Simulation summary

formula, symmetry, method, result
SrLaCeN3, P3m1, r²SCAN, mean atomic volume 17.7 Å³ per atom
Hf2Nb2In intermetallic, #129, linear response in r2SCAN, r2SCAN electron-phonon coupling strength 1.04